Within DFT (r2SCAN), garnet-type Eu₃Li₃Te₂O₁₂ is found to have a formation energy per atom of -2.30 eV/atom.
Cs5Ti4O6F9 in P63/mmc was studied in hybrid DFT (HSE06), where its calculated Eg equals 4.45 eV.
Within r²SCAN+rVV10, SrLi₂O₂ in P3̄m1 is found to have a shear modulus μ of 56 GPa and a Young's modulus of elasticity of 138 GPa.
Within r²SCAN+U+rVV10, Cu₂BiO₄ in I4₁/a is found to have a max. atomic moment of 0.63 Bohr magnetons and a volume magnetization μ0M of 0.00 T.